DFT results

When a (11-20)-oriented surface of TaMoN in R3m (4.4 Å thick) is calculated with HSE06, the density of states within about 0.2 eV of the Fermi level is 0.282 states/eV per atom. When NiCuSb2 in P-3m1 is calculated with LDA, the density of states within about 0.2 eV of the Fermi level is 0.383 states/eV per atom and the mean Fermi velocity is 7.282 10⁵ m/s. We ran r2SCAN on a (110) film of Pt3Cu (approximately 10 Å thick, {100} in cubic notation, with nickel replacing the outermost platinum) and found that its density of states within about 0.2 eV of the Fermi level is 0.856 states/eV per atom, its spin polarisation near the Fermi level is -45.93 % and its largest spin moment on one atom is 1.131 μB. We ran PBEsol on a (010)-oriented surface of HfPtSi in P21/m (3.9 Å thick) and found that its density of states within about 0.2 eV of the Fermi level is 0.554 states/eV per atom. We ran HSE06 on a (10-10)-oriented surface of LaRuIn in P-62m (19.3 Å thick) and found that its density of states within about 0.2 eV of the Fermi level is 0.477 states/eV per atom. We ran LDA on Rh2AgGa2 in P4/mbm and found that its density of states within about 0.2 eV of the Fermi level is 0.381 states/eV per atom. When a (10-10)-oriented surface of Sc2RuAl3 in P63/mmc (13.7 Å thick) is calculated with HSE06, the density of states within about 0.2 eV of the Fermi level is 0.489 states/eV per atom. When Mg4Ag5Bi in P4/mmm is calculated with PBEsol, the density of states within about 0.2 eV of the Fermi level is 0.333 states/eV per atom. When LaNiBN in P4/nmm is calculated with r2SCAN, the density of states within about 0.2 eV of the Fermi level is 0.411 states/eV per atom. We ran r2SCAN+D3(BJ)+SOC on the (100) surface of Sc2Cu2In in P4/mbm (3.6 Å film) and found that its density of states within about 0.2 eV of the Fermi level is 1.040 states/eV per atom. We ran r2SCAN+SOC on AlBiS2 in R-3m and found that its density of states within about 0.2 eV of the Fermi level is 0.125 states/eV per atom. We ran r2SCAN on a (100)-oriented surface of SrRuP in P4/nmm (4.0 Å thick) and found that its density of states within about 0.2 eV of the Fermi level is 0.802 states/eV per atom. We ran PBEsol on the (001) surface of Ta2Pt4Ni3 in C2/m (15.1 Å film) and found that its density of states within about 0.2 eV of the Fermi level is 0.867 states/eV per atom. We ran vdW-DF3-opt2 on a (10-10)-oriented surface of Zr3FeAl3Si2 in P-62m (22.8 Å thick) and found that its density of states within about 0.2 eV of the Fermi level is 0.576 states/eV per atom. When a (110)-oriented surface of MnFe2CoNi2 in P4/mmm (3.4 Å thick) is calculated with PBEsol, the density of states within about 0.2 eV of the Fermi level is 1.136 states/eV per atom and the spin polarisation near the Fermi level is -47.52 %. We ran WC on a (110)-oriented surface of LaNi3Zn2 in Cmcm (18.4 Å thick) and found that its density of states within about 0.2 eV of the Fermi level is 0.654 states/eV per atom.